First-principles data

r²SCAN run on orthorhombic PrZr2F11 in Ibam finished: self-trapped hole level depth = 4.71 eV, hole self-trapping energy = 1.96 eV
r²SCAN+rVV10 run on trigonal Ca4O3(OH)2 in P-3m1 finished: self-trapped hole level depth = 1.39 eV, hole self-trapping energy = 0.39 eV